| compound | symmetry | system | method | remark | equilibrium activation energy of diffusion by Hf vacancies, from its most stable site (Hf-rich) [eV] | equilibrium activation energy of diffusion by N vacancies, from its most stable site (Hf-rich) [eV] | equilibrium activation energy of diffusion by Hf vacancies, from its most stable site (N-rich) [eV] | equilibrium activation energy of diffusion by N vacancies, from its most stable site (N-rich) [eV] |
|---|---|---|---|---|---|---|---|---|
| HfN | Fm-3m | dissolved Au, rich limits set by the pure elements or spontaneous vacancies, ignoring other compounds | RPBE on r²SCAN geometries | the same calculation in r2SCAN missed its lab check | 4.33 | 3.09 | 2.92 | 4.74 |